Simulation summary

SrYO$_{4}$ [C2/m] / M11-L / computed energy band gap: 0.00 eV
CsAlTe$_{2}$ [I4/mcm], (100) surface plane, film thickness 13.4 Å / r²SCAN / surface energy γ: 0.19 J/m^2
PdNiIn$_{4}$ [Fmmm], indium-site magnesium (MgIn), sublattice concentration 1/16 / MS-B86bl / DOS near E$_{F}$ (about ±0.4 eV): 0.436 states/eV per atom
La$_{4}$ZnAl$_{2}$ [R$\bar{3}$m], (10$\bar{1}$1) surface plane, film thickness 8.9 Å / HSE / vacuum work function: 2.97 eV